DFT results

Compound  Space group  Case  Theory  Result
RhAl3  P63/mmc  -  r²SCAN  average DOS within approximately ±0.2 eV of the Fermi level 0.171 states/eV per atom
Ag$_{2}$TlSe$_{2}$  No. 139  constrained to the Cu$_{2}$TlSe$_{2}$ lattice  GGA-PBEsol  average DOS within approximately ±0.2 eV of the Fermi level 0.498 states/eV per atom
Mg$_{4}$Pd$_{3}$In  No. 123  -  GGA-PBEsol  average DOS within approximately ±0.2 eV of the Fermi level 0.330 states/eV per atom
FeCo$_{5}$Ga$_{2}$  No. 139  [100] axis strained uniaxially by +2%  r2SCAN-L  average DOS within approximately ±0.2 eV of the Fermi level 0.684 states/eV per atom; near-E$_{F}$ spin polarization -47.15 %; largest atomic spin magnetic moment 2.840 μ_B
V$_{4}$CrNi$_{3}$  No. 123  -  rMS-RPBEl  average DOS within approximately ±0.2 eV of the Fermi level 1.401 states/eV per atom
IrPtNi$_{3}$Al$_{5}$  No. 99  biaxially strained by +2.4% in the (001) plane  TASK  average DOS within approximately ±0.2 eV of the Fermi level 0.320 states/eV per atom
VTiTaB$_{3}$  No. 44  constrained to the VTiTaC$_{3}$ lattice  MS2  average DOS within approximately ±0.2 eV of the Fermi level 0.243 states/eV per atom
YFeSn  No. 129  constrained to the YFeGe lattice  GGA-PBEsol  average DOS within approximately ±0.2 eV of the Fermi level 1.015 states/eV per atom; near-E$_{F}$ spin polarization -37.51 %; largest atomic spin magnetic moment 0.475 μ_B